DFT results

1. surface reaction CH3C(CH)CHC(C)CH2_ads → CH3C(C)CHC(C)CH2_ads + H_ads on single-crystal Ru(10-15): rev-vdW-DF2 C–H distance in the transition state, breaking bond 1.66 Å, TS imaginary mode frequency with a frozen slab (absolute value) 797 cm⁻¹, net Bader charge of the adsorbate at the transition state -1.13 e, E_ZPE(TS) − E_ZPE(IS) -0.14 eV
2. elementary step HCpEt* → CpEt* + H* on the (111) surface of iridium, EtCpH: 1-ethylcyclopentadiene: rev-vdW-DF2 C–H distance in the transition state, breaking bond 1.47 Å, TS imaginary mode frequency with a frozen slab (absolute value) 739 cm⁻¹, net Bader charge of the adsorbate at the transition state -0.02 e, E_ZPE(TS) − E_ZPE(IS) -0.13 eV